Computed values

[AM05] Al₃MoSc₂ (R-3m): formation enthalpy = -0.40 eV/atom
[AM05] AlCuRhTi (F-43m): formation enthalpy = -0.61 eV/atom
[RPA@r²SCAN] InLiS₂ (P-4m2): formation enthalpy = -1.20 eV/atom
[DFT (r2SCAN)] GaIn₃Sb₄ (I-42m): formation enthalpy = -0.24 eV/atom